Calculated properties

crystal	symmetry	theory	result
Cd2V2O7	P-1	HSE	calculated direct gap E$_{g}$^dir 4.16 eV; calculated fundamental gap including spin–orbit effects 4.16 eV
BeZn$_{3}$Te$_{4}$	P-43m	HSE06+D3	calculated direct gap E$_{g}$^dir 2.76 eV; calculated fundamental gap including spin–orbit effects 2.45 eV; ρ 5.74 g/cm3; decomposition energy (negative if stable) 16 meV/atom